Formula & System & Functional & Shortest adsorbate-surface H···H contact (non-bonded) [Å] & Largest Δr(Ru–C) upon adsorption [Å] \\
\hline
RuCp2 adsorbed on β-Si3N4(0001) with 6.0 F and 6.0 NH per nm² & coverage 0.67 per nm², intact & r²SCAN+rVV10 & 2.05 & -0.014 \\